Calculated properties

cubic Bi1 Pd4 Sn1 (F-43m), cell parameters taken from Ag4SnBi | WC | DOS near EF (about ±0.2 eV) 1.194 states/eV per atom